Computed values

Task: estimate the r2SCAN meta-GGA result for Ba3Au4Zn7 (C2/m).
Answer: bulk modulus 45 GPa

Q: What does r2SCAN meta-GGA give for ScTaNi2Pt4 (Pmm2)?
A: The bulk modulus is 218 GPa.

Q: What does r2SCAN meta-GGA give for Sc2Ni2In (Cmmm)?
A: The bulk modulus is 99 GPa.

Q: What does r2SCAN meta-GGA give for Fe2Ni3Zn (P4/mmm)?
A: The bulk modulus is 184 GPa.

Q: What does r2SCAN+U give for Cs2FeO4 (cesium ferrate(VI)) (Pnma)?
A: The bulk modulus is 26 GPa.

Q: What does r2SCAN meta-GGA give for CaAu2(SO4)4 (C2/m)?
A: The bulk modulus is 29 GPa.

Task: estimate the r2SCAN meta-GGA result for NdHg2 (P6/mmm).
Answer: bulk modulus 66 GPa

Task: estimate the r2SCAN+rVV10 result for MgCdSe2 (I-42d).
Answer: bulk modulus 52 GPa